DFT results

At the r²SCAN+rVV10 level, trigonal La3PSe2 [P-3m1] shows a free-carrier plasma energy without interband screening of 4.76 eV, a lowest volume plasmon energy E_p of 1.68 eV, a photon-energy span of the clear window above the plasmon of 0.00 eV, a solar absorptivity of the opaque material of 54 %, a visible transmittance T_vis at a film thickness of 10 nm of 76 % and a hyperbolic bandwidth of 0.00 eV.
At the r²SCAN level, Mg4CuAu5 [P4/mmm] shows a free-carrier plasma energy without interband screening of 7.92 eV, a smallest principal value of unscreened ħω_p of 7.64 eV, a negative of the ratio of the real to the imaginary part of the permittivity at 633 nm of 2.2, a solar absorptivity of the opaque material of 15 %, a visible transmittance T_vis at a film thickness of 10 nm of 28 % and a hyperbolic bandwidth of 0.00 eV.
According to r²SCAN, cubic ScHfCu4 [F-43m] has a free-carrier plasma energy without interband screening of 4.40 eV, a lowest volume plasmon energy E_p of 13.08 eV, a negative of the ratio of the real to the imaginary part of the permittivity at 633 nm of 0.06, a solar absorptivity of the opaque material of 39 %, a visible transmittance T_vis at a film thickness of 10 nm of 27 % and a mean imaginary dielectric constant ε₂ due to interband transitions at wavelengths of 800 to 2500 nm of 37.
At the r²SCAN+rVV10 level, orthorhombic I [Immm] shows a free-carrier plasma energy without interband screening of 6.60 eV, a smallest principal value of unscreened ħω_p of 0.52 eV, a lowest volume plasmon energy E_p of 5.18 eV, a threshold photon energy ħω_ib for interband absorption of 0.39 eV, a negative of the ratio of the real to the imaginary part of the permittivity at 633 nm of 12 and a solar absorptivity of the opaque material of 41 %.
According to r²SCAN, hexagonal Ta2BAs [P6_3/mmc] has a free-carrier plasma energy without interband screening of 2.94 eV, a smallest principal value of unscreened ħω_p of 2.80 eV, a lowest volume plasmon energy E_p of 21.56 eV, a solar absorptivity of the opaque material of 48 %, a visible transmittance T_vis at a film thickness of 10 nm of 28 % and a hyperbolic bandwidth of 0.00 eV.
According to r²SCAN, monoclinic SrMg11Ni [C2/m] has a free-carrier plasma energy without interband screening of 4.60 eV, a smallest principal value of unscreened ħω_p of 4.36 eV, a lowest volume plasmon energy E_p of 10.70 eV, a negative of the ratio of the real to the imaginary part of the permittivity at 633 nm of 1.2, a solar absorptivity of the opaque material of 21 % and a visible transmittance T_vis at a film thickness of 10 nm of 24 %.
According to r²SCAN, Y3Rh2Ir [P-3m1] has a free-carrier plasma energy without interband screening of 3.91 eV, a lowest volume plasmon energy E_p of 10.74 eV, a negative of the ratio of the real to the imaginary part of the permittivity at 633 nm of 0.69, a solar absorptivity of the opaque material of 38 %, a visible transmittance T_vis at a film thickness of 10 nm of 46 % and a hyperbolic bandwidth of 0.00 eV.
According to r²SCAN, tetragonal TaRuPd2 [P4/mmm] has a free-carrier plasma energy without interband screening of 4.55 eV, a smallest principal value of unscreened ħω_p of 3.96 eV, a lowest volume plasmon energy E_p of 9.45 eV, a solar absorptivity of the opaque material of 38 %, a visible transmittance T_vis at a film thickness of 10 nm of 10 % and a hyperbolic bandwidth of 0.00 eV.
According to r²SCAN, Hf2MoPd [P4/mmm] has a free-carrier plasma energy without interband screening of 4.74 eV, a smallest principal value of unscreened ħω_p of 4.21 eV, a lowest volume plasmon energy E_p of 13.12 eV, a solar absorptivity of the opaque material of 42 %, a visible transmittance T_vis at a film thickness of 10 nm of 22 % and a hyperbolic bandwidth of 0.00 eV.
According to r²SCAN, tetragonal MgIn4Sn5 [P4/mmm] has a free-carrier plasma energy without interband screening of 8.91 eV, a smallest principal value of unscreened ħω_p of 8.59 eV, a lowest volume plasmon energy E_p of 12.38 eV, a negative of the ratio of the real to the imaginary part of the permittivity at 633 nm of 1.9, a solar absorptivity of the opaque material of 13 % and a visible transmittance T_vis at a film thickness of 10 nm of 13 %.
According to r²SCAN, MgNb2Rh2 [P4/mbm] has a free-carrier plasma energy without interband screening of 3.62 eV, a smallest principal value of unscreened ħω_p of 3.13 eV, a lowest volume plasmon energy E_p of 13.14 eV, a solar absorptivity of the opaque material of 42 %, a visible transmittance T_vis at a film thickness of 10 nm of 19 % and a hyperbolic bandwidth of 0.00 eV.
According to r²SCAN, monoclinic Zr3Zn2Al4 [C2/m] has a free-carrier plasma energy without interband screening of 3.74 eV, a smallest principal value of unscreened ħω_p of 2.41 eV, a lowest volume plasmon energy E_p of 16.08 eV, a solar absorptivity of the opaque material of 48 %, a visible transmittance T_vis at a film thickness of 10 nm of 27 % and a hyperbolic bandwidth of 0.00 eV.
At the r²SCAN level, hexagonal Y3Mg3CuAuAl [P-6] shows a free-carrier plasma energy without interband screening of 3.46 eV, a smallest principal value of unscreened ħω_p of 2.14 eV, a lowest volume plasmon energy E_p of 12.22 eV, a negative of the ratio of the real to the imaginary part of the permittivity at 633 nm of 0.49, a solar absorptivity of the opaque material of 36 % and a visible transmittance T_vis at a film thickness of 10 nm of 28 %.
At the r²SCAN level, monoclinic Hf5In2 [C2/m] shows a free-carrier plasma energy without interband screening of 2.95 eV, a smallest principal value of unscreened ħω_p of 2.33 eV, a lowest volume plasmon energy E_p of 14.59 eV, a solar absorptivity of the opaque material of 43 %, a visible transmittance T_vis at a film thickness of 10 nm of 23 % and a hyperbolic bandwidth of 0.00 eV.
According to r²SCAN, MoBe22 [Fd-3m] has a free-carrier plasma energy without interband screening of 3.81 eV, a solar absorptivity of the opaque material of 43 %, a visible transmittance T_vis at a film thickness of 10 nm of 18 % and a mean imaginary dielectric constant ε₂ due to interband transitions at wavelengths of 800 to 2500 nm of 31.
At the r²SCAN level, tetragonal NiGa5 [I4/mcm] shows a free-carrier plasma energy without interband screening of 5.09 eV, a smallest principal value of unscreened ħω_p of 3.79 eV, a lowest volume plasmon energy E_p of 14.84 eV, a negative of the ratio of the real to the imaginary part of the permittivity at 633 nm of 0.25, a solar absorptivity of the opaque material of 29 % and a visible transmittance T_vis at a film thickness of 10 nm of 8 %.
At the r²SCAN level, tetragonal Pt9CuSn2 [P4/mmm] shows a free-carrier plasma energy without interband screening of 3.72 eV, a smallest principal value of unscreened ħω_p of 2.78 eV, a lowest volume plasmon energy E_p of 23.00 eV, a negative of the ratio of the real to the imaginary part of the permittivity at 633 nm of 0.17, a solar absorptivity of the opaque material of 38 % and a visible transmittance T_vis at a film thickness of 10 nm of 14 %.
At the r²SCAN level, rhombohedral La2Pd17 [R-3m] shows a free-carrier plasma energy without interband screening of 2.70 eV, a lowest volume plasmon energy E_p of 8.42 eV, a negative of the ratio of the real to the imaginary part of the permittivity at 633 nm of 0.28, a solar absorptivity of the opaque material of 37 %, a visible transmittance T_vis at a film thickness of 10 nm of 24 % and a hyperbolic bandwidth of 0.00 eV.
According to r²SCAN, tetragonal IrPtAl2 [P4/mmm] has a free-carrier plasma energy without interband screening of 6.18 eV, a smallest principal value of unscreened ħω_p of 3.96 eV, a lowest volume plasmon energy E_p of 20.89 eV, a negative of the ratio of the real to the imaginary part of the permittivity at 633 nm of 0.31, a solar absorptivity of the opaque material of 38 % and a visible transmittance T_vis at a film thickness of 10 nm of 40 %.
According to r²SCAN, tetragonal VMn2Ru3 [P4/mmm] has a free-carrier plasma energy without interband screening of 3.55 eV, a smallest principal value of unscreened ħω_p of 2.36 eV, a lowest volume plasmon energy E_p of 10.02 eV, a solar absorptivity of the opaque material of 36 %, a visible transmittance T_vis at a film thickness of 10 nm of 9 % and a hyperbolic bandwidth of 0.00 eV.
At the r²SCAN level, tetragonal Ta2NbAu [P4/mmm] shows a free-carrier plasma energy without interband screening of 5.01 eV, a smallest principal value of unscreened ħω_p of 4.89 eV, a lowest volume plasmon energy E_p of 14.60 eV, a negative of the ratio of the real to the imaginary part of the permittivity at 633 nm of 0.21, a solar absorptivity of the opaque material of 38 % and a visible transmittance T_vis at a film thickness of 10 nm of 23 %.
At the r²SCAN level, Ti4ZnSbN2 [P-6m2] shows a free-carrier plasma energy without interband screening of 3.38 eV, a smallest principal value of unscreened ħω_p of 1.90 eV, a lowest volume plasmon energy E_p of 16.10 eV, a negative of the ratio of the real to the imaginary part of the permittivity at 633 nm of 0.07, a solar absorptivity of the opaque material of 40 % and a visible transmittance T_vis at a film thickness of 10 nm of 21 %.
At the r²SCAN+rVV10 level, tetragonal CaBi2 [I4_1/amd] shows a free-carrier plasma energy without interband screening of 4.39 eV, a smallest principal value of unscreened ħω_p of 1.41 eV, a lowest volume plasmon energy E_p of 13.71 eV, a negative of the ratio of the real to the imaginary part of the permittivity at 633 nm of 0.35, a solar absorptivity of the opaque material of 35 % and a visible transmittance T_vis at a film thickness of 10 nm of 24 %.
According to r²SCAN, orthorhombic Sc5Pt4Ge6 [Immm] has a free-carrier plasma energy without interband screening of 2.23 eV, a smallest principal value of unscreened ħω_p of 1.59 eV, a lowest volume plasmon energy E_p of 17.17 eV, a solar absorptivity of the opaque material of 51 %, a visible transmittance T_vis at a film thickness of 10 nm of 22 % and a hyperbolic bandwidth of 0.00 eV.